Calculated properties

Crystal & Symmetry & Case & Theory & Remark & Result \\
\hline
Li/In co-doped rocksalt ZnO with 8.33% Li and 8.33% In on the cation sites & - & zero external stress, random alloy modelled by one Zn$_{40}$Li$_{4}$In$_{4}$O$_{48}$ SQS & r2SCAN+rVV10 & - & volume per cation site 19.59 Å³ \\
clean ruthenium (0001) surface & - & reaction [C4H6O]H* + RuO4 → [C4H6O]ORuO2(OH)* at a full inhibitor layer of butanal (bound by butanal → C4H7O* + ½ H2; 3.8 per nm²), in-plane cell area 1.57 nm², pressure of the gas 10 Pa & transition-state theory on r2SCAN+rVV10 & not checked against measurements; its electronic state is in doubt; with estimated vibrations & log10 of the back-reaction rate constant in s⁻¹ at 250 °C -4.8; log10 of the reactive sticking coefficient at 250 °C 0.0 \\
cubic In$_{2}$O$_{3}$ & - & $\mathrm{Mg_{In}}$, charge 0, spin 1/2, on the In site with 6 O at a mean 2.19 Å, about C2 symmetry, nucleus: In with 6 O at 2.17 to 2.23 Å, 4.74 Å from the atom with the most spin, mean of 2 alike & r2SCAN on HSE06 geometries & a lower, rearranged state exists & e²Qq/h of ¹¹⁵In 147 MHz; net spin within the atom's Voronoi cell 0.000 electrons \\
a free-standing (100) film of 3 cation layers cut from β (C2/m) Ga2O3 & - & indexed on a 12.2 × 3.0 × 5.8 Å cell, bare & r2SCAN+rVV10 & not checked against measurements & modulus of the in-plane polar displacement u$_{IP}$ (cations relative to anions, slab centre) 0.021 Å; absolute out-of-plane polar displacement of the cations with respect to the anions at mid-film 0.009 Å \\
the reaction CH3CH* → CH2CH* + H* on Co(0001) & - & - & harmonic transition-state theory on RPBE//rev-vdW-DF2 & - & 200 °C forward rate constant, log10(k/s⁻¹) 7.2; 300 °C forward rate constant, log10(k/s⁻¹) 8.1; 400 °C forward rate constant, log10(k/s⁻¹) 8.7; base-10 logarithm of the per-site reverse rate constant in s⁻¹ at 300 °C and unit coverages 8.4 \\
θ-Al$_{2}$O$_{3}$ & - & $\mathrm{v_{O}}$–$\mathrm{v_{Al}}$ center, charge +1, spin 1, on the Al site with 4 O at a mean 1.77 Å and the O site with 3 Al at a mean 1.83 Å, about C1 symmetry, nucleus: Al with 4 O at 1.75 to 1.79 Å, 3.41 Å from the atom with the most spin & hybrid DFT (HSE06) & - & aluminum-27 nuclear quadrupole coupling eQV_zz/h -7.49 MHz; asymmetry parameter of the electric-field-gradient (EFG) tensor 0.28; net spin within the atom's Voronoi cell -0.003 electrons; atomic s spin population ρ$_{s}$ (PAW sphere) -0.002 electrons; atomic p spin population ρ$_{p}$ (PAW sphere) -0.003 electrons; d-orbital spin population in the atom's PAW sphere 0.001 electrons \\
free-standing (011) slab of antipolar orthorhombic (Pbca) HfO$_{2}$ with 5 cation layers & - & orientation given in the axes of a 10.0 × 5.2 × 5.0 Å cell, both faces clean & r2SCAN+rVV10 & not checked against measurements; it may have no barrier to the lower form; only metastable & d_1,2 (cation layers numbered from the surface, mean of both surfaces) 1.720 Å; d_2,3 (cation layers numbered from the surface, mean of both surfaces) 1.804 Å \\
OH adsorbed on GaN(0001), with OH on three in four of the top Ga atoms and H2O on the rest & - & non-dissociative adsorption, θ = 0.95 nm⁻² & HSE06-D3//r2SCAN+rVV10 & not checked against measurements; a self-trapped state could be lower; the gap nearly closes, so it's sensitive to the cell and method; the slab has an unscreened polarization field; the surface is metastable, as it has a lower form; at best metastable, as a reacted form is lower in r2SCAN+rVV10; a bond of the surface opens & adsorption energy E$_{ads}$ (negative = exothermic) 0.10 eV \\
0.5 ML O(3-fold hollow)/Mo(110)-(2×1) & - & C atom (in C8H10O2Ru; bonded to O and Ru) of reacted tricarbonyl(2,3-dimethylbutadiene)ruthenium (split into C8H10O2Ru (on Mo and O) and CO (on Mo)), 0.89 nm⁻² coverage & PBEsol ΔSCF on r2SCAN+rVV10 geometries & not checked against measurements; other products may be lower & shift in carbon 1s binding energy, after adding the work function of the surface without adsorbates, from that of carbon bonded to oxygen and ruthenium in Ru(dmbd)(CO)$_{3}$ vapor -1.39 eV \\
reaction SiH* → H* + Si* on Si-terminated C49-TiSi2(021) (axes a < c < b) & - & - & optB88-vdW//rev-vdW-DF2 & not checked against measurements & reaction energy with each species adsorbed separately -0.03 eV \\
neutral H atom interacting with a neutral In atom in vacuum & - & energies in the center-of-mass system, collision at zero impact parameter, lowest state found & scalar-relativistic PBE0 & not checked against measurements & classical turning point at 1 eV 1.241 Å; classical turning point at 3 eV 1.152 Å; classical turning point at 10 eV 0.973 Å; classical turning point at 30 eV 0.754 Å; classical turning point at 100 eV 0.522 Å; classical turning point at 300 eV 0.3525 Å \\
single O vacancy in the near-interface region of an amorphous Al$_{2}$O$_{3}$/($\bar{2}$01)-oriented β-Ga$_{2}$O$_{3}$ structure & - & a-Al$_{2}$O$_{3}$ side, 1.9 Å from interface 2, site with 3 Al nearest neighbors & HISS & one site in one model; a lower structure may be missing; the same calculation in HSE06 missed its lab check & effective correlation energy U_eff at charge state +1 -1.18 eV \\
beta-Si$_{3}$N$_{4}$ & #176 & $\mathrm{v_{N}}$, charge +2, spin 1/2, on the N site with 3 Si at a mean 1.73 Å, about Cs symmetry, nucleus: Si with 3 N at 1.68 Å, 3.5 Å from the atom with the most spin & hybrid DFT (HSE06) & this charge is never the stable one; the isotropic part lacks core polarization & ²⁹Si isotropic hyperfine coupling constant -76.8 MHz; axial spin-dipolar term b of the ²⁹Si A-tensor (A∥ = a$_{iso}$ + 2b) -12.4 MHz \\
orthorhombic Ta$_{3}$N$_{5}$ & - & $\mathrm{B_{N}}$, Wyckoff position 4c, coordinated by 4 Ta at an average distance of 2.14 Å & r2SCAN with HSE06 band edges & a lower state may be missing; a further charge may be stable & highest stable charge state 6 e \\
cubic Y$_{2}$O$_{3}$ & #206 & $\mathrm{H_{i}}$–$\mathrm{v_{O}}$ center, q = -1 & DFT (r2SCAN) & such values missed their lab check, which had only other elements & Y 3d E$_{B}$(defective) − E$_{B}$(pristine) in the initial-state picture for an atom 1.2 Å from the defect centre -0.23 eV; Y 3d E$_{B}$(defective) − E$_{B}$(pristine) in the initial-state picture for an atom 2.8 Å from the defect centre -0.33 eV; Y 3d E$_{B}$(defective) − E$_{B}$(pristine) in the initial-state picture for an atom 2.9 Å from the defect centre -0.27 eV; Y 3d E$_{B}$(defective) − E$_{B}$(pristine) in the initial-state picture for an atom 3.1 Å from the defect centre -0.20 eV; Y 3d E$_{B}$(defective) − E$_{B}$(pristine) in the initial-state picture for an atom 3.2 Å from the defect centre -0.19 eV; initial-state Y 3d core-level binding-energy shift relative to the perfect crystal (single atom 4.1 Å from the defect center, lower value of the 2 inequivalent sites at that distance) -0.35 eV \\
low-density a-InGaZnO$_{4}$ (ρ = 5.53 g/cm³) & - & Ga atom (bonded to 4 O; to 5 O without the defect; 2.35 Å from the defect) at an O vacancy (charge +2; the missing O was bonded to 3 Ga and 1 Zn; nearest metals Ga at 2.1 Å, Zn at 2.3 Å, Ga at 2.4 Å, Ga at 2.4 Å and Ga at 3.1 Å) & LAK on r2SCAN geometries & such values missed their lab check; a learned potential made the glass & ⁷¹Ga quadrupole coupling constant (C_Q) -16.7 MHz \\